First-principles data

Task: estimate the r2SCAN result for H as an interstitial at the interface of CoSi2(001) on Si0.5Ge0.5(001) (0.81×10¹⁴ per cm²) (remark: a nearly equal site gives another shift; the contact is strongly strained; an idealized interface; this method failed its lab check).
Answer: bulk-to-interface segregation energy ΔE_seg (Si₀.₅Ge₀.₅ bulk reference) -1.11 eV and bulk-to-interface segregation energy ΔE_seg (CoSi₂ bulk reference) 0.07 eV

Task: estimate the r2SCAN result for zirconium disilicide/silicon(001), with Al segregation.
Answer: interface energy 0.99 J/m^2

Q: What does r2SCAN+rVV10 with HSE06 band edges give for Pm-3m TbHg(100) on I-42m Cu2ZnSiTe4(001) (remark: this method failed a lab check: a barrier's change between two metals on one substrate; 4f levels left out)?
A: The n-type SBH is 0.48 eV and the p-type SBH is 0.40 eV.

Q: What does r2SCAN+rVV10 give for copper monotelluride (001) deposited on zinc pyrovanadate (110)?
A: The shortest interatomic distance across the interface is 3.27 angstrom and the interface dipole is -0.45 eV.

Task: estimate the r2SCAN result for amorphous InTaO4 on monolayer MoS2 (remark: a learned potential made the glass; this method failed its lab check).
Answer: insulator mass density ρ 7.281 g cm⁻³ and insulator ε_∞ 4.135

Q: What does r2SCAN+rVV10 give for ScPd₃(110) deposited on bismuth oxyselenide (103) (remark: this method failed a lab check: work of separation)?
A: The interfacial work of separation is 2.00 J/m^2.

Task: estimate the r2SCAN+rVV10 with HSE06 band edges result for single-layer antimonene contacted by bismuth(0001) (remark: this method failed a lab check: a barrier's change between two contacts, against spectra).
Answer: n-type SBH 0.537 eV and p-type SBH 0.933 eV

Task: estimate the r2SCAN+rVV10 with HSE06 band edges result for PtSeTe/Mo₀.₂₅W₀.₇₅Te₂ bilayer.
Answer: E_c(PtSeTe) - E_c(Mo₀.₂₅W₀.₇₅Te₂) -0.026 eV